| Formula | Symmetry | Case | Theory | Result |
|---|---|---|---|---|
| Mn-Ru compound MnRu | #221 | (100) surface, Mn-terminated, with Ru beneath and, on the other side, Ru-terminated, with Mn beneath | r2SCAN | mean surface energy 2.46 J/m²; mean tensile surface stress averaged over directions 1.9 N/m |
| titanium tantalum carbide Ti5TaC5 | #12 | (001) surface, Ti-terminated, with TiC beneath and, on the other side, TiC-terminated, with C beneath | r2SCAN | mean surface energy 2.66 J/m²; mean tensile surface stress averaged over directions 1.0 N/m |
| Ba3NiTa2O9 | P-3m1 | (10-11) surface, ending in half a plane of NiO2 over BaO | r2SCAN+U | mean surface energy 1.25 J/m²; filled surface states above valence top 0.25 eV; empty surface states below conduction bottom 1.32 eV; mean tensile surface stress averaged over directions -0.5 N/m |
| Sc-Pd-In compound ScPd2In4 | #123 | (100) surface, PdIn2-terminated, with ScPdIn2 beneath and, on the other side, ScPdIn2-terminated, with PdIn2 beneath | r2SCAN | mean surface energy 0.96 J/m²; mean tensile surface stress averaged over directions 1.5 N/m |
| La2Sb | I4/mmm | (110) surface, ending in LaSb over La and, on the other side, ending in La over LaSb | r2SCAN+rVV10 | mean surface energy 0.98 J/m²; mean tensile surface stress averaged over directions 0.7 N/m |
| barium strontium rhodium oxide Ba2SrRhO6 | #12 | (11-1) surface, O-terminated, with 2 Ba beneath and, on the other side, O-terminated, with SrRhO2 beneath | r2SCAN | mean surface energy 0.84 J/m²; mean tensile surface stress averaged over directions 0.6 N/m |
| strontium platinum antimonide SrPtSb | #187 | (0001) surface, PtSb-terminated, with Sr beneath and, on the other side, Sr-terminated, with PtSb beneath | r2SCAN+rVV10 | mean surface energy 1.19 J/m²; mean tensile surface stress averaged over directions 0.3 N/m |
| Ti-Pt-Ga compound Ti3PtGa2 | #123 | (001) surface, Ti-terminated, with Pt beneath and, on the other side, Ga-terminated, with Ti and Ga beneath | r2SCAN | mean surface energy 2.25 J/m²; mean tensile surface stress averaged over directions -0.4 N/m |
| Sc-Ag-Al compound ScAg2Al | #225 | (111) surface, terminated by half a layer of Ag, with Sc beneath and, on the other side, terminated by half a layer of Ag, with Al beneath | r2SCAN | mean surface energy 1.42 J/m²; mean tensile surface stress averaged over directions 1.5 N/m |
| YAl2Si2 | P-3m1 | (10-10) surface, ending in Y over AlSi and, on the other side, ending in AlSi over AlSi | r2SCAN | mean surface energy 1.15 J/m²; mean tensile surface stress averaged over directions 0.6 N/m |
| zinc beryllium sulfide ZnBeS2 | #33 | (110) surface, BeS-terminated, with BeS beneath and, on the other side, S-terminated, with Be beneath | r2SCAN | mean surface energy 0.55 J/m²; empty surface states below conduction bottom 0.14 eV; mean tensile surface stress averaged over directions 0.2 N/m |
| Nd-Mg-Ga compound NdMgGa | #189 | (10-10) surface, Mg-terminated, with Ga beneath and, on the other side, NdMgGa-terminated, with Mg beneath | r2SCAN | mean surface energy 1.26 J/m²; mean tensile surface stress averaged over directions 0.5 N/m |
| magnesium chromium phosphide MgCr6P4 | #187 | (0001) surface, Cr3P3-terminated, with MgCr3P beneath and, on the other side, MgCr3P-terminated, with Cr3P3 beneath | r2SCAN | mean surface energy 1.74 J/m²; mean tensile surface stress averaged over directions -0.7 N/m |
| Y2Co3Al9 | Cmcm | (001) surface, ending in Y2Al3 over 2 Al and, on the other side, ending in 2 Al over Al | r2SCAN | mean surface energy 1.75 J/m²; mean tensile surface stress averaged over directions 1.4 N/m |
| La3N3Pt2Si2(101) slab | #139 | La-terminated, with N and La beneath and, on the other side, Pt-terminated, with Si beneath | r2SCAN | mean surface energy 1.27 J/m²; mean tensile surface stress averaged over directions 0.7 N/m |
| SrCa3IrO6 | C2 | (110) surface, ending in Sr over O and, on the other side, ending in O over 2 Ca, O and Ca | r2SCAN | mean surface energy 1.21 J/m²; mean tensile surface stress averaged over directions 1.1 N/m |
| Ca-Pt-Ga-Al compound Ca2Pt4Ga3Al | #115 | (101) surface, terminated by half a layer of Ca, with PtAl beneath and, on the other side, terminated by half a layer of Ca, with PtGa beneath | r2SCAN | mean surface energy 1.26 J/m²; mean tensile surface stress averaged over directions 1.3 N/m |
| La-Ni-Ir-Zn compound La3NiIr2Zn3 | #189 | (11-20) surface, terminated by 2 Zn, with NiIr2 beneath and, on the other side, Zn-terminated, with 2 La beneath | r2SCAN | mean surface energy 1.07 J/m²; mean tensile surface stress averaged over directions 0.8 N/m |
| beryllium cadmium tin arsenide BeCdSn2As4 | #121 | (110) surface, BeCdAs2-terminated, with As beneath and, on the other side, As-terminated, with 2 Sn beneath | r2SCAN+rVV10 | mean surface energy 0.95 J/m²; mean tensile surface stress averaged over directions 0.6 N/m |
| lanthanum rhodium silicide LaRhSi3 | #107 | (101) surface, La-terminated, with Si beneath and, on the other side, Si-terminated, with Si and Rh beneath | r2SCAN | mean surface energy 1.44 J/m²; mean tensile surface stress averaged over directions 1.5 N/m |
| Y3RuPd2 | P4/mmm | (100) surface, ending in 3 Y over RuPd2 and, on the other side, ending in RuPd2 over 3 Y | r2SCAN | mean surface energy 1.78 J/m²; mean tensile surface stress averaged over directions 0.4 N/m |
| LaTiAsO2 | Cmcm | (001) surface, ending in half a plane of O over Ti and, on the other side, ending in half a plane of O over LaAs | r2SCAN | mean surface energy 1.21 J/m²; mean tensile surface stress averaged over directions 0.7 N/m |
| La5Ir4Sn10 | P4/mbm | (210) surface, ending in Sn (out of LaSn2) over LaIrSn (out of LaIr2Sn2), LaSn, LaSn (out of LaSn2) and Sn and, on the other side, ending in Sn (out of LaSn2) over IrSn (out of LaIr2Sn2), LaSn, LaSn (out of LaSn2) and Sn | r2SCAN | mean surface energy 1.17 J/m²; mean tensile surface stress averaged over directions 1.3 N/m |
| Ru-Pt compound Ru5Pt | #189 | (10-11) surface, Ru-terminated, with Pt beneath and, on the other side, Ru-terminated, with Ru, Ru, Ru and Pt beneath | r2SCAN | mean surface energy 3.23 J/m²; mean tensile surface stress averaged over directions 3.5 N/m |